Calculations on a surface Pd atom (bonded to 9 Pd, and to W of the adsorbate; 0.1 Å above the adsorbate-free surface's top heavy atom; one of 3 alike) beside the adsorbed product of the step WF6 → WF5* + F* on clean Pd(111) surface (adsorbate coverage of 0.95 per nm²) with r2SCAN+rVV10 (remark: the product may have lower forms) yield a smallest bonded Pd–Pd distance of 2.70 Å, a largest bonded Pd–Pd distance of 2.83 Å and a length of the Pd-W bond to the adsorbed species of 2.69 Å.